{"compound": "interstitial O at the Σ5 (210)[001] symmetric tilt grain boundary in NiAl with the CsCl structure", "system": "solute concentration at the boundary of 1 atom/0.73 nm²", "method": "PBEsol", "remark": "not checked against measurements", "E_seg at the most stable site, relative to a bulk NiAl interstitial site (negative = bound) [eV]": -2.08}